Computed values

Q: What does DFT (r2SCAN) give for a Ga atom (bonded to 5 O; 3.74 Å from the defect) at interstitial H (charge -1; as H on metal; nearest metals Ga at 1.6 Å, Ga at 2.2 Å, Ga at 2.5 Å, Ga at 2.6 Å and Ga at 3.2 Å) in amorphous Ga2O3 (remark: not checked against measurements; a learned potential made the glass; usually not the lowest form at this charge; includes a lasting rearrangement of the glass; without the cell's charged background, about 0.2 eV higher per unit of positive charge; with the core hole its sign may differ)?
A: The initial-state Ga 1s binding-energy shift (relative to its element's mean in the defect-free film) is 0.02 eV and the initial-state Ga 1s binding-energy shift (relative to the same atom without the defect) is -0.13 eV.